Calculated properties

We ran DFT (r2SCAN) on hexagonal NbAuZn4 in No. 191 and found that its ε_2 at 0.5 eV excluding the intraband (Drude) term is 29, its ε_2 at 0.75 eV excluding the intraband (Drude) term is 25, its ε_2 at 1 eV excluding the intraband (Drude) term is 20, its ε_2 at 1.25 eV excluding the intraband (Drude) term is 20, its ε_2 at 1.5 eV excluding the intraband (Drude) term is 18 and its ε_2 at 2 eV excluding the intraband (Drude) term is 13.
We ran DFT (r2SCAN) on tetragonal Li2Mg2NiPtIn2 in No. 115 and found that its ε_2 at 0.5 eV excluding the intraband (Drude) term is 49, its ε_2 at 0.75 eV excluding the intraband (Drude) term is 26, its ε_2 at 1 eV excluding the intraband (Drude) term is 11, its ε_2 at 1.25 eV excluding the intraband (Drude) term is 6.4, its ε_2 at 1.5 eV excluding the intraband (Drude) term is 6.4 and its ε_2 at 2 eV excluding the intraband (Drude) term is 8.6.
When tetragonal Y4ZnSe3 in No. 139 is calculated with DFT (r2SCAN), the ε_2 at 0.5 eV excluding the intraband (Drude) term is 40, the ε_2 at 0.75 eV excluding the intraband (Drude) term is 24, the ε_2 at 1 eV excluding the intraband (Drude) term is 19, the ε_2 at 1.25 eV excluding the intraband (Drude) term is 16, the ε_2 at 1.5 eV excluding the intraband (Drude) term is 14 and the ε_2 at 2 eV excluding the intraband (Drude) term is 9.1.
We ran DFT (r2SCAN) on orthorhombic SrAgAuZn2 in No. 44 and found that its ε_2 at 0.5 eV excluding the intraband (Drude) term is 78, its ε_2 at 0.75 eV excluding the intraband (Drude) term is 56, its ε_2 at 1 eV excluding the intraband (Drude) term is 43, its ε_2 at 1.25 eV excluding the intraband (Drude) term is 30, its ε_2 at 1.5 eV excluding the intraband (Drude) term is 21 and its ε_2 at 2 eV excluding the intraband (Drude) term is 9.6.
When Sc2HfIr3Ge3 in Amm2 is calculated with DFT (r2SCAN), the ε_2 at 0.5 eV excluding the intraband (Drude) term is 23, the ε_2 at 0.75 eV excluding the intraband (Drude) term is 20, the ε_2 at 1 eV excluding the intraband (Drude) term is 17, the ε_2 at 1.25 eV excluding the intraband (Drude) term is 16, the ε_2 at 1.5 eV excluding the intraband (Drude) term is 15 and the ε_2 at 2 eV excluding the intraband (Drude) term is 18.
We ran DFT (r2SCAN) on hexagonal Ba5Al5Sb in No. 187 and found that its ε_2 at 3 eV excluding the intraband (Drude) term is 14 and its ε_2 at 5 eV excluding the intraband (Drude) term is 4.0.
When orthorhombic CaRuGa4 in No. 51 is calculated with DFT (r2SCAN), the ε_2 at 3 eV excluding the intraband (Drude) term is 16 and the ε_2 at 5 eV excluding the intraband (Drude) term is 10.
We ran DFT (r2SCAN) on monoclinic In5Se in No. 12 and found that its ε_2 at 3 eV excluding the intraband (Drude) term is 12 and its ε_2 at 5 eV excluding the intraband (Drude) term is 3.4.
We ran DFT (r2SCAN) on Hf4AuZnN2 in P-6m2 and found that its ε_2 at 0.5 eV excluding the intraband (Drude) term is 40, its ε_2 at 0.75 eV excluding the intraband (Drude) term is 29, its ε_2 at 1 eV excluding the intraband (Drude) term is 32, its ε_2 at 1.25 eV excluding the intraband (Drude) term is 32, its ε_2 at 1.5 eV excluding the intraband (Drude) term is 23 and its ε_2 at 2 eV excluding the intraband (Drude) term is 17.
When tetragonal Pd15Sn4Sb in No. 123 is calculated with DFT (r2SCAN), the ε_2 at 3 eV excluding the intraband (Drude) term is 12 and the ε_2 at 5 eV excluding the intraband (Drude) term is 6.2.
When cubic ScCoIrAl in No. 216 is calculated with DFT (r2SCAN), the ε_2 at 3 eV excluding the intraband (Drude) term is 8.9 and the ε_2 at 5 eV excluding the intraband (Drude) term is 12.
When Cu8GaGe2 in Immm is calculated with DFT (r2SCAN), the ε_2 at 0.5 eV excluding the intraband (Drude) term is 90, the ε_2 at 0.75 eV excluding the intraband (Drude) term is 64, the ε_2 at 1 eV excluding the intraband (Drude) term is 46, the ε_2 at 1.25 eV excluding the intraband (Drude) term is 26, the ε_2 at 1.5 eV excluding the intraband (Drude) term is 14 and the ε_2 at 2 eV excluding the intraband (Drude) term is 7.5.
We ran DFT (r2SCAN) on rhombohedral Sc2IrZn16 in No. 160 and found that its ε_2 at 0.5 eV excluding the intraband (Drude) term is 118, its ε_2 at 0.75 eV excluding the intraband (Drude) term is 75, its ε_2 at 1 eV excluding the intraband (Drude) term is 51, its ε_2 at 1.25 eV excluding the intraband (Drude) term is 36, its ε_2 at 1.5 eV excluding the intraband (Drude) term is 24 and its ε_2 at 2 eV excluding the intraband (Drude) term is 21.
We ran r2SCAN+rVV10 on orthorhombic Y2SnSb in No. 63 and found that its ε_2 at 3 eV excluding the intraband (Drude) term is 14 and its ε_2 at 5 eV excluding the intraband (Drude) term is 8.8.
We ran DFT (r2SCAN) on orthorhombic Sc5RhPd2 in No. 55 and found that its ε_2 at 3 eV excluding the intraband (Drude) term is 11 and its ε_2 at 5 eV excluding the intraband (Drude) term is 8.6.
When monoclinic Sr2Os3B5 in No. 5 is calculated with DFT (r2SCAN), the ε_2 at 3 eV excluding the intraband (Drude) term is 12 and the ε_2 at 5 eV excluding the intraband (Drude) term is 9.8.